## ScSCl in R3m
r2SCAN+D3(BJ) results
atomic volume: 28.4 Å3/atom